Simulation summary

CaFe2N3 in Cmc21 by r2SCAN => magnetic moment 0.0 Bohr magnetons per atom
BBi in P-3m1 by r²SCAN+rVV10 => volume per atom 22 Å3/atom
BiGaO3 in Cm by HSE06 => calculated smallest direct band-gap energy E_g,dir 4.09 eV
Ti5Mn4 in I4/mmm by r2SCAN => volume per atom 15 Å3/atom
Ba4Mn2Ti2O11 in P42/mmc, transition: Néel by HSE06 fit to orders, Monte Carlo => Néel point from a fit to magnetic orders with the HSE06 hybrid functional 89 K
Ni2Pd5Se4 in P21212 by r2SCAN (remark: the magnetic order is undecided) => magnetic moment 0.1 Bohr magnetons per atom
LiBiSe2 in R-3m by r²SCAN+rVV10 => theoretical density 6.51 g/cm3, formation energy ΔE_cp relative to the most competing phases -21 meV atom⁻¹, crystal binding energy relative to isolated atoms 3.22 eV per atom
Cs4Ag2VPS8 in P-1 by derived from DFT (r²SCAN) => energy gap E_g of the r²SCAN calculation used as input to G₀W₀ 1.73 eV
BaCu3Ga5 in I4mm by r2SCAN => volume per atom 18 Å3/atom
InAlNbSe5 in C2/m by r²SCAN+rVV10 (remark: the magnetic order is undecided) => magnetic moment 0.0 Bohr magnetons per atom
Al2RuO6 in P-31m by r2SCAN => theoretical density 5.05 g/cm3, formation energy ΔE_cp relative to the most competing phases 88 meV atom⁻¹, crystal binding energy relative to isolated atoms 5.55 eV per atom, DOS at the Fermi level 0.18 per eV per atom
BaAl2O3(TeO3) in P-1 by r2SCAN => theoretical density 4.67 g/cm3, formation energy ΔE_cp relative to the most competing phases 59 meV atom⁻¹, crystal binding energy relative to isolated atoms 5.50 eV per atom
BaHfWO6 in Pna21 by r2SCAN => calculated smallest direct band-gap energy E_g,dir 3.14 eV
CuFeIn2O5 in P-6m2 by r²SCAN+U => energy gain ΔE of the lowest spin order identified, collinear or noncollinear, vs. the candidate's own order 13.2 meV per magnetic atom, energy lowering due to spin noncollinearity with the structure frozen 17.4 meV per magnetic atom, spin-spin angle θ_ij of the nearest noncollinear pair 120 deg, energy gain of noncollinear order over the lowest collinear state 13.2 meV per magnetic atom, E(lowest coplanar or collinear) − E(noncoplanar) 0.0 meV per magnetic atom, stabilisation of the most favourable collinear or non-collinear magnetic structure with respect to FM 207 meV per magnetic atom
Ho2Mn2Fe2Si2BC in C2/m by r2SCAN => volume per atom 14 Å3/atom
Ca3O2Br2 in C2/m by r2SCAN => elastic shear modulus 21 GPa, Young's modulus 54 GPa
CeReCl7 in P42/mmc by r²SCAN+U => calculated E_gap 0.0 eV
Pd3AgSe in Pa-3 by r2SCAN => elastic shear modulus 23 GPa, Young's modulus 65 GPa
Sm2MoMn3Ge4 in Pm, (10-1) face by r2SCAN => surface energy per unit area 1.1 J/m2
NiFeCrS4 in Imma by r2SCAN => theoretical density 4.11 g/cm3, formation energy ΔE_cp relative to the most competing phases -13 meV atom⁻¹, crystal binding energy relative to isolated atoms 4.24 eV per atom
Ni2TiSiO6 in Pm by r²SCAN+U (remark: the magnetic order is undecided) => site magnetic moment (max.) 1.72 μB, saturation magnetisation μ_0M_s 0.06 T, lowest energy among non-FM spin configurations, referenced to FM -2 meV per magnetic atom
Fe2BeSi in I4/mmm by r2SCAN => theoretical density 6.24 g/cm3, crystal binding energy relative to isolated atoms 4.62 eV per atom, DOS at the Fermi level 0.546 per eV per atom
Sc4B in Cmcm by r2SCAN => volume per atom 21 Å3/atom
Ta2BC in Cmcm by r2SCAN => K_0 301 GPa